DFT-LDA gives Ba2Ca2SiGeTe8 (Pm) (remark: doubtful: it includes the strain energy of another functional's geometry) an energy of formation of -0.93 eV/atom.
r2SCAN meta-GGA gives HfRh₄Zn₂Si (P4/mmm, #123) an energy of formation of -0.83 eV/atom.
DFT (PBEsol) predicts that Nb₂PtAl₃ (P3m1, #156) has an energy of formation of -0.25 eV/atom.
rVV10 gives TiHfTaSe₆ (P3m1, #156) an energy of formation of -1.01 eV/atom.
BEEF-vdW predicts that Ti₂MnFePt₄ (Cmmm, #65) has an energy of formation of -0.68 eV/atom.
r2SCAN meta-GGA predicts that Li₃SbSe₄ (P-43m, #215) has an energy of formation of -0.85 eV/atom.
optB86b-vdW gives HfRhPtAl (I-4m2, #119) an energy of formation of -1.02 eV/atom.
DFT-LDA predicts that Zr5TaC2N4 (P-6m2) (remark: doubtful: it includes the strain energy of another functional's geometry) has an energy of formation of -1.57 eV/atom.
HSE06 hybrid DFT predicts that chalcopyrite CuGaS₂ (I-42d, #122) (remark: doubtful: it includes the strain energy of another functional's geometry) has an energy of formation of -0.72 eV/atom.
HSE06 hybrid DFT gives Ta8CoSi3 (P422) an energy of formation of -0.55 eV/atom.
PET-MAD-S 1.6 (machine-learned potential) predicts that KBrF₆ (R-3, #148) has an energy of formation of -1.62 eV/atom.
r2SCAN meta-GGA predicts that TiW₂NbC₄ (Pmm2, #25) has an energy of formation of -0.39 eV/atom.